DFT results

[optB86b-vdW] antiparallel bilayer of H-WTe2 on HfS2 in AbC CbC stacking, sites lettered from the bottom, anions in capitals, strained to a common lattice (remark: not checked against measurements; rough, as the gap is nearly or fully closed; sensitive to the choice of valence shells): energy relative to AbC AcA stacking = 84.33 meV per unit cell, interlayer separation measured between the facing planes of atoms = 3.758 Å